compound  symmetry  system  functional  remark  isotropic hyperfine coupling constant of ¹⁷⁷Hf [MHz]  ¹⁷⁷Hf anisotropic hyperfine parameter b (A∥ = a + 2b) [MHz]
o-HfO2  Pca21  oxygen vacancy next to a fluorine dopant on an oxygen site, charge 0, spin 1/2, on the O site with 3 Hf at a mean 2.10 Å and the O site with 4 Hf at a mean 2.18 Å, about C1 symmetry, nucleus: Hf with 5 O at 2.05 to 2.33 Å and 1 F at 2.33 Å, with the most spin  r2SCAN on HSE06 geometries  hardly checked against measurements for such a metal; the electron may be partly the host's own; the orbital term is left out, and may be large; the isotropic part lacks core polarization  -8.14  -4.03